DFT results

## Bi2CdS4 [R-3m, #166]
DD-RSH-CAM results
calculated lowest direct band-gap energy E_dir: 1.695 eV